Computed values

Formula; Symmetry; System; Functional; Remark; Ionization energy [eV]
(001) triclinic SrZnCr(PO4)2 surface; P-1, no. 2; outermost layer Sr, subsurface O, from the bulk band edges; r²SCAN+U; -; 3.15
(110) cubic PtSnTe surface; P2_13, no. 198; outermost layer Pt2SnTe, subsurface 2 Sn, from the bulk band edges; HSE06; -; 4.66
(10-10) hexagonal Er3CuSnS7 surface; P6_3, no. 173; outermost layer half a plane of Cu, subsurface S, from the bulk band edges; r²SCAN; 4f levels left out; 6.04
Cs3InP2; P-1; (001) surface, ending in Cs over Cs and Cs, from the bulk band edges; HSE06; -; 2.03
(20-1) monoclinic Ba2Nb6O15(TeO3)2 surface; C2/m, no. 12; outermost layer half a plane of O, subsurface 3 O, from the bulk band edges; HSE06; -; 7.98
podlesnoite (BaCa2(CO3)2F2); -; (111) facet, outermost layer O, subsurface O and CaC, from the bulk band edges; r²SCAN; -; 6.27
(001) monoclinic Ag2Ni2TeO6 surface; C2/m, no. 12; outermost layer half a plane of Ag, subsurface 3 O, from the bulk band edges; r²SCAN+U; -; 3.72
(01-12) rhombohedral ordered Ca2Ge0.5Si0.5 surface; R-3m, no. 166; outermost layer 2 Ca, subsurface GeSi, from the bulk band edges; r²SCAN; -; 2.95
(21-30) 2H-AgGaO2 surface; P6_3/mmc, no. 194; outermost layer AgO2, subsurface 2 Ga, from the bulk band edges; r²SCAN; -; 5.48
(010) monoclinic MgZn2Te3 surface; Cc, no. 9; outermost layer ZnTe, subsurface ZnTe, from the bulk band edges; HSE06; -; 5.94
(11-20) hexagonal La3ZnAlS7 surface; P6_3, no. 173; outermost layer La, subsurface S, from the bulk band edges; HSE06; -; 4.82
(111) cubic Ba3P2 surface; Ia-3, no. 206; outermost layer 3 Ba, subsurface 3 Ba and 3 Ba, from the bulk band edges; r²SCAN+rVV10; -; 2.49
(001) triclinic C10H4O4Pb surface; P-1, no. 2; outermost layer Pb (out of PbO), subsurface O (out of HO), H (out of HO), O (out of PbO) and C, from the bulk band edges; HSE06; -; 5.96
(010) orthorhombic Ca2MoO4 surface; Pbca, no. 61; outermost layer O, subsurface Ca, from the bulk band edges; r²SCAN+U; -; 4.50
(110) brownmillerite-type Sr2MnGaO5 surface; -; outermost layer half a plane of Mn, subsurface SrO, from the bulk band edges; HSE06; -; 5.15
(110) tetragonal Tl5Te2Cl surface; I4/mcm, no. 140; outermost layer half a plane of Tl4Te2, subsurface 2 Tl, from the bulk band edges; HSE06; -; 4.13
(100) orthorhombic La(CN2)F surface; Cmcm, no. 63; outermost layer La(CN2)F, subsurface La(CN2)F, from the bulk band edges; HSE06; -; 5.43
VIrGe; F-43m; (311) surface, ending in half a plane of Ir over Ge, from the bulk band edges; HSE06; -; 5.00
(010) triclinic Tl4Nb2S11 surface; P-1, no. 2; outermost layer S, subsurface Tl, S, S, S, Nb and S, from the bulk band edges; r²SCAN+rVV10; -; 5.04
Sr7Zr(BO3)6; R-3; (31-42) surface, ending in 2 O over O, from the bulk band edges; HSE06; -; 6.65
(101) melilite-type Sr2ZnSi2O7 surface; -; outermost layer O (out of SiO3), subsurface Sr, SiO2 (out of SiO3) and ZnO, from the bulk band edges; r²SCAN; -; 5.93
LuWO4Cl; P-1; (001) surface, ending in O over W, from the bulk band edges; r²SCAN; -; 8.58
(011) orthorhombic CsNa2BO3 surface; Pmmn, no. 59; outermost layer CsNa, subsurface O, from the bulk band edges; r²SCAN; -; 2.85
(010) monoclinic KMo2O2Cl7 surface; C2/c, no. 15; outermost layer Cl (out of KCl3), subsurface O2Cl2, 2 Mo, 2 Cl, KCl2 (out of KCl3) and KCl3, from the bulk band edges; HSE06; -; 7.66
hexagonal Bi3(TeO6)(BO3); P6_3, no. 173; (10-10) facet, outermost layer half a plane of O, subsurface half a plane of O and O, from the bulk band edges; r²SCAN; -; 6.10
(110) monoclinic Cu2CdGeTeSe3 surface; Cm, no. 8; outermost layer half a plane of Cd, subsurface Se, from the bulk band edges; r²SCAN+rVV10; -; 5.04
monoclinic Cu2SiS3; Cc; (201) surface, ending in Cu (out of CuS) over S (out of SiS), Cu, CuS and SiS, from the bulk band edges; HSE06; -; 5.56
(21-34) rhombohedral Sc3AlO6 surface; R-3, no. 148; outermost layer ScO, subsurface ScO2, from the bulk band edges; r²SCAN; -; 6.29
LiCaUF8; I-4; (101) surface, ending in F over Li, from the bulk band edges; r²SCAN+U; -; 8.24
(100) tetragonal Ti2VO6 surface; P4_2/mnm, no. 136; outermost layer 3 O, subsurface Ti2V, from the bulk band edges; r²SCAN+U; -; 6.87
sulvanite (Cu3VS4); -; (100) facet, outermost layer half a plane of Cu, subsurface 2 S, from the bulk band edges; HSE06; -; 4.99
AgPtF6; P-1; (01-1) surface, ending in F over F and 2 F, from the bulk band edges; r²SCAN; -; 8.35